Ti₆CuNi in P4/mmm by DFT (LDA) (remark: doubtful: it includes the strain energy of another functional's geometry) => energy relative to the composition-weighted average of Ti₃Cu and Ti₃Ni in their P4/mmm forms 10.73 meV per atom